crystal	symmetry	case	method	result
Lu2CoGa3 intermetallic	P-3m1, trigonal	(01-11)-oriented surface	r2SCAN	surface energy per unit area 1.3 J/m2
Ti6Sn2P	P-62m	-	r2SCAN	volumetric mass density 5.87 g cm⁻³; energy relative to competing phases -27 meV per atom; E_coh per atom 4.89 eV atom⁻¹; density of states at the Fermi energy 0.66 per eV per atom